We ran r2SCAN with HSE06 band edges on a Co substitutional on Al in monoclinic Al2Ge2O7 [C2/c] (at the chemical potential limit most favorable to the defect) (remark: further charges may be stable) and found that its formation energy with Fermi level in mid gap is 0.72 eV.
When La2Cr2Ge2N [C2/m] is calculated with r2SCAN, the Curie Weiss temperature is -639 K.